[PET-OMAD-S (machine-learned potential)] BaMg2Au2 (I4/mmm), -0.75% uniaxial strain along [001]: volume = 24.4 Å³/atom